DFT results

r²SCAN run on Cd3BeS4 (Pmn21), temperature: 300 finished: c-axis phonon thermal conductivity κ_ph at T = 300 K (Boltzmann transport equation, r²SCAN meta-GGA) = 5.85 W m-1 K-1, increase in κ_L from natural abundance to isotopically pure at 300 K in r2SCAN = 2.75 %